First-principles data

a-InZnO (In:Zn = 1:1), O atom (bonded to 3 In and 1 Zn; 3.69 Å from the defect) at interstitial H (charge +1; as a hydroxyl; nearest metals In at 2.6 Å, In at 2.6 Å, In at 2.8 Å, Zn at 2.9 Å and Zn at 3.1 Å) by HSE06 on r²SCAN geometries (remark: such values missed their lab check; a learned potential made the glass) → C_Q(¹⁷O) -3.23 MHz
amorphous In-Ga-Zn-O (In:Ga:Zn = 4:1:1), O atom (bonded to 2 In and 1 Ga; to 3 In and 1 Ga without the defect; 2.47 Å from the defect) at an O vacancy holding one H (charge -1; as H on metal; the missing O was bonded to 1 In and 2 Ga; nearest metals Ga at 1.6 Å, In at 1.7 Å, Ga at 2.1 Å, In at 3.5 Å and In at 3.6 Å) by r2SCAN meta-GGA (remark: not checked against measurements; a learned potential made the glass; it may ionize in a larger cell; metals trap two of the electrons, and in HSE06 such forms are almost never as stable as charge +1; without the cell's charged background, about 0.2 eV higher per unit of positive charge; with the core hole its sign may differ) → initial-state contribution to the O 1s binding energy shift from the average over O atoms in the defect-free film 0.00 eV, O 1s BE shift (initial state only, same atom, defective minus pristine) -0.21 eV
bixbyite-phase Y$_{2}$O$_{3}$(111) after hydroxylation, with 3.1 OH/nm² in bridging positions, C atom (in C5HF6O2; bonded to 3 F and C; one of 2 alike) of reacted hexafluoroacetylacetone (enol) (split into C5HF6O2 (on Y) and H (on O)), surface coverage 0.52 nm⁻² by HSE06 ΔSCF on r²SCAN+rVV10 geometries (remark: its lab check passed, but had no case like this; other products may be lower; less sure, as electrons probably drifted into a level that the hole pulls down) → binding energy E$_{b}$ of the carbon 1s level with respect to the vacuum level of the surface without adsorbates (calibrated to one measured line) 297.21 eV
clean Cu(111), F atom (bonded to I, and to Cu of the surface; F-I 2.01 Å, F-surface Cu 2.27 Å; one of 2 alike) of intact adsorbed IF5, surface coverage 1.14 nm⁻² by RPBE ΔSCF on r²SCAN+rVV10 geometries (remark: not checked against measurements; partly dissociated, with a bond stretched by over 18%) → ΔE$_{B}$(F 1s) + Φ(adsorbate-free surface), relative to the average over 5 F bonded to I in gaseous IF$_{5}$ -4.58 eV
Pd on Ta's site in amorphous Ta50N32O18, mean over sites by RPBE on r²SCAN geometries (remark: not checked against measurements; a learned potential made the glass) → formation energy of the substitutional atom, bulk Pd and Ta references 0.82 eV
amorphous Si$_{46}$N$_{32}$C$_{26}$H$_{28}$ (SiCN:H, [H] = 21 at.%), reaction Si-H + H2 → Si-H + H2 of one molecule with one Si-H bond, at one 1.49 Å bond picked as typical, with the attacked Si bonded to 1 H, 2 N and 1 C, and the leaving H to 1 Si, with the molecule beside it, before it reacts by r²SCAN+rVV10 (remark: the glass is a bond-switching model) → Bader atomic charge Q of the attacked silicon centre 2.90 e, Bader charge of the leaving hydrogen -0.67 e, QTAIM charge of the molecule's attacking H atom 0.00 e, partial charge (Bader) on the transferred H 0.00 e
excess Ni atom in non-crystalline GeSe, q = -1, E$_{F}$ = E$_{g}$/2 above the VBM, average of the lowest-energy sites of all cells by DD-PBE0 on r²SCAN geometries (remark: not checked against measurements; a learned potential made the glass) → solution energy relative to a free nickel atom -4.17 eV
bare (110)-oriented GaAs surface, recoil ejection of Ga from the surface, 6.752 eV recoil of an Ga lying 0.66 Å below the topmost atom (3 Ga-As bonds to the surface) at 25° to the outward normal, random open azimuth, 1.35 nm² supercell, 0 K, one trajectory by r²SCAN molecular dynamics → out-of-plane kinetic energy of the gallium atom at 13.66 fs 4.88 eV, out-of-plane kinetic energy of the gallium atom at 27.91 fs 3.75 eV, out-of-plane kinetic energy of the gallium atom at 44.15 fs 3.07 eV, out-of-plane kinetic energy of the gallium atom at 61.7 fs 2.71 eV, out-of-plane kinetic energy of the gallium atom at 80.5 fs 2.28 eV, out-of-plane kinetic energy of the gallium atom at 104.86 fs 1.76 eV
(101)-oriented alpha-cristobalite SiO$_{2}$ with 4.9 Q3 Si-OH surface sites per nm², band of the Si-O stretch of OH bonded to Si (mixed with the bend of OH bonded to Si; motion of the slab's own bonds; 5 modes per cell) at the reacting site before the step Zn-O-H* + HfCl4 → Zn-O-HfCl3* + HCl (earlier: ZnMe2 binds at O-H and loses Me as CH4, then H2O replaces the grafted group's Me with OH, releasing CH4), supercell cross-section 1.6 nm² by rev-vdW-DF2 (remark: not checked against measurements) → IR intensity per cell with the field normal to the surface 340 km/mol
WO$_{3}$ in the amorphous state, reaction W-O + H2O → W-OH + H-O of one molecule with one W-O bond, typical W–O site, d = 1.69 Å, attacked W coordinated by 5 O, leaving O coordinated by 1 W by r²SCAN+rVV10 (remark: this method missed its lab check on reaction energies; a learned potential made the glass; its cells are open ones, with large voids; the search is unsure in glasses with a metal; the attacked bond doesn't fully break) → reaction energy ΔE referenced to the isolated molecule and the bare glass, negative if favorable -0.30 eV
F-terminated m-HfO$_{2}$($\bar{1}$11) (18.3 F nm⁻²), intact adsorbed N2H4, surface coverage 0.76 nm⁻² by r²SCAN on r²SCAN+rVV10 geometries (remark: the surface is metastable, as it has a lower form; a bond of the surface opens) → vacuum level with the adsorbate relative to that of the adsorbate-free surface -1.01 eV
NiSi$_{2}$ (Fm$\bar{3}$m), C at a vacancy trap on the Ni sublattice, vacancy creation plus C insertion beside 4 Si, CH$_{4}$ dissociating to supply C and give off H$_{2}$, removed Ni at the pure element's chemical potential by r²SCAN+rVV10 on rescaled r²SCAN geometries (remark: not checked against measurements) → solution energy without ZPE correction 5.62 eV, energy of dissolution (r2SCAN ZPVE included) 5.07 eV